Computed values

Calculations on Co<sub>2</sub>SnGe<sub>2</sub> (No. 164) (keeping the Co<sub>2</sub>GaGe<sub>2</sub> lattice) with HSE yield an electronic density of states near the Fermi level (within about 0.2 eV) of 0.257 states/eV per atom.

With WC, we obtain for Y<sub>2</sub>Cu<sub>2</sub>GeSn (No. 156) an electronic density of states near the Fermi level (within about 0.2 eV) of 0.180 states/eV per atom.

Calculations on ZrTiSe2Te2 (P3m1) with r2SCAN+SOC yield an electronic density of states near the Fermi level (within about 0.2 eV) of 0.302 states/eV per atom.

Calculations on SrZn<sub>2</sub>PtGe (No. 107) with GGA-PBEsol yield an electronic density of states near the Fermi level (within about 0.2 eV) of 0.392 states/eV per atom, a G<sub>Hill</sub> of 30.63 GPa, a VRH Young's modulus of 81.70 GPa, an elastic modulus C<sub>11</sub> of 132.3 GPa, an elastic modulus C<sub>12</sub> of 29.76 GPa and an elastic modulus C<sub>13</sub> of 74.32 GPa.

With LDA, we obtain for Ca2Mg2Au4AlGa (C222) (-4.5% biaxial strain in the (010) plane) (remark: doubtful) an electronic density of states near the Fermi level (within about 0.2 eV) of 0.436 states/eV per atom.

With AM05, we obtain for Rb<sub>2</sub>ZnF<sub>6</sub> (No. 225) (remark: doubtful: a missing or small moment may come from starting with too little spin, or none) an electronic density of states near the Fermi level (within about 0.2 eV) of 1.392 states/eV per atom.

With GGA-PBEsol, we obtain for Nb2Al (Fmmm) an electronic density of states near the Fermi level (within about 0.2 eV) of 0.803 states/eV per atom, an average v<sub>F</sub> of 4.277 10⁵ m/s, a directionally averaged bare plasma frequency of 5.532 eV and a mean ρ<sub>0</sub> × λ over crystal directions of 8.866 10⁻¹⁶ Ω m².

With WC, we obtain for RhPt<sub>3</sub>Zn<sub>4</sub> (No. 123) (shear strain of +3% between the [100] and [001] directions) an electronic density of states near the Fermi level (within about 0.2 eV) of 0.220 states/eV per atom.